Computed values

Within GGA-PBEsol, Pb4SSe3 (R-3m) (+2% uniaxial strain along [11-20]) is found to have a strain energy E_s of 1.956 meV per atom and a σ (uniaxial, tension positive) of 1.153 GPa. Within GGA-PBE, a sheet of carbon (C) (-1.5% equibiaxial in-plane strain) is found to have a strain energy E_s of 15.65 meV per atom and an average in-plane stress (tensile positive) of -6.443 N/m. Ti4CN3 (Pmmm, No. 47) (+1.5% biaxial strain parallel to (001)) was studied in MACE-MPA-0 (machine-learned potential), where its strain energy E_s equals 7.967 meV per atom and its average in-plane stress (tensile positive) equals 8.597 GPa. Within MACE-MPA-0 (machine-learned potential), Ti3Co2Al2 (C2/m) (+1.5% biaxial strain in the (001) plane, other dimensions held) is found to have a strain energy E_s of 6.037 meV per atom and an average in-plane stress (tensile positive) of 4.360 GPa. ordered AlAs0.5Sb0.5 (P-4m2, No. 115) (-2% biaxial strain parallel to (001)) was studied in GGA-PBE, where its strain energy E_s equals 6.402 meV per atom and its average in-plane stress (tensile positive) equals -1.939 GPa. hcp titanium (ε_biax = +2.4% in the (0001) plane, all other strains zero) was studied in PET-MAD-S 1.6 (machine-learned potential), where its strain energy E_s equals 15.19 meV per atom and its average in-plane stress (tensile positive) equals 5.695 GPa. Within PBE+D3, Sb2Se3 (Pnma) (+1.5% uniaxial strain along [010]) is found to have a strain energy E_s of 1.215 meV per atom and a σ (uniaxial, tension positive) of 0.910 GPa. HfCl4 (P2/c) (+1.5% biaxial strain in the (001) plane) was studied in PBE+D3(BJ), where its strain energy E_s equals 0.304 meV per atom and its average in-plane stress (tensile positive) equals 0.262 GPa. Within PET-OMAD-S+D3(BJ) (machine-learned potential), ordered Ge0.5Si0.5O2 (Cmmm, No. 65) (under uniaxial strain of +2.4% in the [001] direction, other dimensions fixed) is found to have a strain energy E_s of 8.853 meV per atom and a σ (uniaxial, tension positive) of 13.52 GPa. Within MACE-MPA-0 (machine-learned potential), AlInGa2O6 (P-3m1) (-1.5% biaxial strain in the (10-10) plane) is found to have a strain energy E_s of 3.529 meV per atom and an average in-plane stress (tensile positive) of -3.447 GPa. ordered Ta0.5Nb0.5Ru3 (P4/mmm, No. 123) (under uniaxial strain of +1.5% in the [100] direction, other dimensions fixed) was studied in PET-OMat-S (machine-learned potential), where its strain energy E_s equals 3.381 meV per atom and its σ (uniaxial, tension positive) equals 4.822 GPa. Within DFT-LDA, a sheet of Sb2S3 (-2% uniaxial strain in its plane, at right angles to a shortest lattice vector) is found to have a strain energy E_s of 0.522 meV per atom and a uniaxial stress (tension positive) of -0.190 N/m.